loss of the acetylacetonate ligand from Ir(acac)(CO)$_2$* to give Ir(CO)$_2$* + acac* on Ir(111) bearing 23.0 preadsorbed B per nm², 1.61 nm² cell, acac: acetylacetonate
functional: optB88-vdW//rev-vdW-DF2
remark: the same calculation in rev-vdW-DF2 missed its lab check on clean surfaces' barriers; the layer has a lower arrangement that the search missed; the search may have missed a lower arrangement of the layer; DFT didn't follow the whole path
activation barrier from the adsorbed reactant: 0.67 eV
energy of the transition state relative to the gas-phase reactant: -1.88 eV
energy of the transition state less that on the clean surface, both relative to the gas: -0.10 eV

As$_2$Se$_3$ glass, reaction As-Se + H2 → As-H + H-Se of one molecule with one As-Se bond, product of attack on a representative 2.45 Å As–Se bond, attacked As initially coordinated by 3 Se, leaving Se by 2 As at 85° to that bond
functional: r²SCAN+rVV10
remark: a learned potential made the glass
distance from the attacked As to the leaving Se: 3.11 Å
distance from the attacked As to the molecule's attacking H: 1.54 Å
distance from the molecule's attacking H to the transferred H: 2.70 Å
distance from the leaving Se to the transferred H: 1.48 Å

hydrogenated amorphous silicon (a-Si:H) containing 10% hydrogen (H$_{12}$Si$_{108}$ supercell), reaction Si-Si + H2S → Si-SH + H-Si of one molecule with one Si-Si bond, at one 2.45 Å bond picked for a low product, with the attacked Si bonded to 1 H and 3 Si, and the leaving Si to 4 Si at angles of 109°, 119° and 122° to the bond, in the product
functional: r²SCAN+rVV10
remark: a learned potential made the glass
Bader charge of the attacked Si: 1.13 e
Bader charge of the leaving Si: 0.61 e
Bader charge of the molecule's S: -0.66 e
Bader charge of the transferred H: -0.64 e

β-Si$_3$N$_4$(0001) surface with 6.0 NH$_2$/nm² and 6.0 NH/nm², reaction N-SiH2(NHtBu)* + N → N-SiH(NHtBu)* + NH (hydrogen abstraction by a radical; following N-H* + SiH2(NHtBu)2 → N-SiH2(NHtBu)* + tBuNH2; the grafted Si is bonded to one NH of the surface), 1.50 nm² surface cell
functional: RPBE//r²SCAN+rVV10
remark: not checked against measurements; no other adsorption site was searched
adsorption energy before reaction (negative if bound): 0.06 eV